{"compound": "MgGa2TeSe3", "space_group": "P1", "system": "start: r²SCAN", "method": "GW (G0W0@r2SCAN)", "computed band gap [eV]": 3.08}